Calculated properties

According to a mean-field microkinetic model on RPBE//rev-vdW-DF2 (worse than guessing on published processes), thermal ALD of Rh on Rh(100) using Rh(C2H4)2(acac) and O2 (doses: 10 Pa for 2 s then 100 Pa for 10 s, with 5 s purges, acac: acetylacetonate) (remark: this model missed its lab check; the model has no sink for the precursor's carbon, so any that stays limits growth; saturation is unsure, as dense layers rebuild the surface; no growth of Rh, with solid RhO2 favoured; that may be false, as this functional puts deposition too far uphill) has a net Rh growth per cycle (100 °C) of 0.017 atoms/nm².